Calculated properties

According to PET-OMat-S (machine-learned potential), a two-dimensional structure of HfSSe has an average two-dimensional elastic modulus E$_{2D}$ of 68.29 N/m.
At the DFT (r2SCAN) level, a two-dimensional structure of ordered InTe$_{0.5}$Se$_{0.5}$ shows an average two-dimensional elastic modulus E$_{2D}$ of 48.41 N/m.
At the DFT-PBEsol level, a two-dimensional structure of lead chloride PbCl$_{2}$ shows an average two-dimensional elastic modulus E$_{2D}$ of 15.74 N/m.
At the PET-OMAD-S+D3(BJ) (machine-learned potential) level, a two-dimensional structure of indium selenide InSe shows an average two-dimensional elastic modulus E$_{2D}$ of 46.78 N/m.
According to DFT-PBEsol, a two-dimensional structure of lithium bismuth chloride LiBiCl$_{4}$ has an average two-dimensional elastic modulus E$_{2D}$ of 17.94 N/m.
At the DFT-PBEsol level, a two-dimensional structure of strontium bismuth selenide SrBi$_{2}$Se$_{4}$ shows an average two-dimensional elastic modulus E$_{2D}$ of 77.01 N/m.
At the SevenNet-l3i5 (machine-learned potential) level, a two-dimensional structure of BaBrI shows an average two-dimensional elastic modulus E$_{2D}$ of 7.57 N/m.
According to PET-MAD-S 1.6+D3(BJ) (machine-learned potential), a two-dimensional structure of ScAsSe$_{2}$Te has an average two-dimensional elastic modulus E$_{2D}$ of 42.45 N/m.
According to Stillinger-Weber (force field), a sheet of WMoTe4 has an average two-dimensional elastic modulus E$_{2D}$ of 82.13 N/m.
According to PET-OMAD-S (machine-learned potential), a two-dimensional structure of GeS (remark: doubtful: it relaxed to a cell whose proportions differ from the given one's by over 8%) has an average two-dimensional elastic modulus E$_{2D}$ of 31.55 N/m.
At the PET-OMAD-S (machine-learned potential) level, a two-dimensional structure of titanium selenide TiSe$_{2}$ shows an average two-dimensional elastic modulus E$_{2D}$ of 53.56 N/m.
At the WC level, a two-dimensional structure of vanadium sulfide VS$_{2}$ shows an average two-dimensional elastic modulus E$_{2D}$ of 95.52 N/m and a highest spin moment of any atom of 0.773 Bohr magnetons.
At the DFT-PBEsol level, a two-dimensional structure of ordered In$_{0.5}$Ga$_{0.5}$S shows an average two-dimensional elastic modulus E$_{2D}$ of 67.56 N/m.
At the rev-vdW-DF2 level, a two-dimensional structure of GeSb$_{2}$Te$_{4}$ shows an average two-dimensional elastic modulus E$_{2D}$ of 82.07 N/m.
According to DFT-PBE, a two-dimensional structure of SnSSe has an average two-dimensional elastic modulus E$_{2D}$ of 59.60 N/m.
According to GFN1-xTB (tight binding), a two-dimensional structure of ZrSSe has an average two-dimensional elastic modulus E$_{2D}$ of 45.17 N/m.
According to MACE-MPA-0 (machine-learned potential), a two-dimensional structure of HfTeSe has an average two-dimensional elastic modulus E$_{2D}$ of 50.95 N/m.
At the PET-OMat-S (machine-learned potential) level, a two-dimensional structure of lead tin iodide PbSnI$_{4}$ shows an average two-dimensional elastic modulus E$_{2D}$ of 13.67 N/m.
According to DFT (r2SCAN), a two-dimensional structure of ordered In$_{0.5}$Ga$_{0.5}$Se has an average two-dimensional elastic modulus E$_{2D}$ of 62.60 N/m.
According to DFT-PBEsol, a sheet of Sb2S3 has an average two-dimensional elastic modulus E$_{2D}$ of 73.72 N/m.
According to SevenNet-0 (machine-learned potential), a sheet of NbSSe has an average two-dimensional elastic modulus E$_{2D}$ of 57.36 N/m.
At the DFT-PBEsol level, a sheet of Si shows an average two-dimensional elastic modulus E$_{2D}$ of 70.43 N/m.
At the DFT-PBEsol level, a two-dimensional structure of platinum selenide PtSe$_{2}$ shows an average two-dimensional elastic modulus E$_{2D}$ of 68.66 N/m.
According to DFT-PBE, a two-dimensional structure of MgH$_{2}$O$_{2}$ has an average two-dimensional elastic modulus E$_{2D}$ of 66.54 N/m.